[DFT (r2SCAN)] ferroelectric orthorhombic hafnium dioxide, pair made of Mg on the Hf site and C on the O site, charge +2, at a 3-fold site of O, C1 symmetry, atom: the defect's C, with 2 O, 2 Hf and 1 Mg as neighbours: largest wavenumber from the one-atom partial Hessian (rest of the lattice frozen) = 1082 cm-1, second-highest vibrational wavenumber from the single-atom partial Hessian (all other atoms frozen) = 982 cm-1, lowest principal Einstein frequency of the atom with the rest of the lattice held fixed = 523 cm-1
[DD-r2SCAN] IGZO in P2/m, pair made of H at an interstitial site and an In-site vacancy, with its cations ordered, on the In site with 6 O neighbours at a mean 2.19 Å, net spin 1 μB at charge +1 and 0 μB at charge 0 (remark: one charge is never the lowest (negative U); from an extrapolated curve; such barriers missed their lab check, and real ones can be far lower): classical barrier to hole trapping by the defect in charge state 0, from configuration-coordinate curves = 0.05 eV
[LAK with a full core hole on r2SCAN geometries] amorphous ternary oxide containing gallium and zinc in a mole ratio of 5 to 1, O atom (of a hydroxyl; neighbours Ga at 1.89 Å (which has 4 O), Ga at 1.94 Å (4 O); H at 0.968 Å; 0.97 Å from the defect) at interstitial H (charge +1; as a hydroxyl; nearest metals Ga at 2.5 Å, Ga at 2.6 Å, Ga at 3.1 Å, Ga at 3.4 Å and Ga at 3.5 Å), 1 eV broadening, energy scale calibrated to ZnO's measured peak (remark: such values missed their lab check; a learned potential made the glass): O K-edge absorption threshold (taken at a cross-section of 0.25 Mb) = 534.60 eV, centroid energy of the O K-edge absorption spectrum between 528 and 548 eV = 539.40 eV, energy of the 1st of 4 peaks in the oxygen K-edge X-ray absorption spectrum = 536.1 eV, E_peak (O K-edge XAS, 2nd of 4 peaks) = 539.2 eV, position of the 3rd of 4 oxygen K-edge X-ray absorption peaks = 543.7 eV, location of the 4th of 4 maxima in the O K-edge absorption cross-section = 546.1 eV
[PBE0-D3(BJ)//ωB97X-D3(BJ)] gas-phase dissociation Hf(NMe2)3(OAc) → Hf(NMe2)3 + OAc (remark: not checked against measurements): ΔE_diss(0 K) = 5.61 eV
[r2SCAN+rVV10] initially bare Cu2O(111), after replacing 0.8 O per nm² by 2 Cl each, 1.24 nm² cell (remark: a rebuilt layer, which a real surface needn't reach; its electronic state is in doubt): number of severed backbonds in the slab cell = 12
[r2SCAN ΔSCF on r2SCAN+rVV10 geometries] dried amorphous SiO2 surface with strained, exposed Si and a free OH density of 1.4 nm⁻², surface Si atom (bonded to 4 O, and to N of the adsorbate; 1.4 Å below the adsorbate-free surface's top heavy atom) beside intact adsorbed SiH(NMe2)3, coverage 0.69 per nm² (remark: its lab check passed, but had no case like this; one small patch, and a learned potential made the glass; the surface is metastable, as it has a lower form; at best metastable, as a reacted form is lower): BE(Si 2p3/2) relative to E_vac of the surface prior to adsorption (single-line experimental calibration) = 109.12 eV, XPS chemical shift of Si 2p3/2 from the substrate component = 0.31 eV, initial-state part of BE(Si 2p3/2) − BE(substrate Si 2p3/2) = 0.75 eV, final-state (screening) contribution to the Si 2p3/2 binding energy shift from the substrate line = -0.44 eV
[DFT (r2SCAN)] MgZnO2 (Pmc21) with 6.25% of the O sites occupied by Cl (2.6×10²¹ cm⁻³), ordered alloy, periodic array of neutral dopants, site beside 2 Mg and 2 Zn, at the undoped r2SCAN lattice, site symmetry m, no spin-orbit coupling (remark: the same calculation in HSE06 missed its lab check; another form is close in energy, and other methods may prefer it): theoretical energy gap change of the dopant-free host with an equal number of excess electrons in a homogeneous neutralizing background = -0.062 eV, increase in the optical gap ΔEg,opt (undoped host, equal electron density in jellium) = 1.539 eV, optical mass m_opt with the donors replaced by host atoms and jellium at the same free-electron count = 0.599 mₑ, Drude plasma frequency of the pristine host with the same electron concentration and a uniform compensating background = 2.47 eV
[r2SCAN+rVV10] antipolar Pbca phase of Hf0.5Zr0.5O2 with 3.12% cation-site La and 1.56% anion-site F substitution, stress-free, one quasi-random Zr16Hf15LaO63F cell: CN_eff(O) = 3.4, average first-shell bond length of O = 2.144 Å, CN_eff(F) = 2.6, average first-shell bond length of F = 2.221 Å
[r2SCAN with HSE06 band edges] trigonal yttrium oxyfluoride, Ag on the Y site: zero-phonon energy for electron capture at a centre of charge -1 = 3.91 eV, lattice reorganization energy λ (e⁻ capture, initial q = -1) = 1.19 eV, ⟨ħω⟩ (e⁻ capture, initial q = -1) = 57 meV, lower limit of the Huang-Rhys parameter for electron capture at q = -1 = 20.9, classical barrier for nonradiative electron capture in the -1 charge state = 1.56 eV, emission bandwidth at 300 K for electron capture by a center of charge -1 = 0.68 eV
[PBEsol on r2SCAN geometries] hafnium mononitride in Fm-3m, Nb diffusing by the vacancy mechanism, on Hf's site, paired with a vacancy of Hf (remark: the same calculation in r2SCAN missed its lab check): diffusion activation energy at constant vacancy concentration = 4.71 eV
[hybrid DFT (HSE06)] 1T-HfS2 in P-3m1, Co on Hf's site (remark: this method missed its lab check on levels): emission bandwidth at 300 K for electron capture by a center of charge 0 = 0.30 eV
[hybrid DFT (HSE06)] carbon substituting for oxygen together with added hydrogen near the amorphous Al2O3/amorphous In3GaZn2O8 interface, 2.3 Å into the amorphous In3GaZn2O8 from interface 1 (remark: one site in one model; a metastable level; the glass itself may hold the carrier; includes a wider rearrangement of the stack; its depth differs with its charge; this method missed its lab check): thermodynamic transition level ε(+2/+1) relative to the valence band maximum of amorphous In3GaZn2O8 = 1.68 eV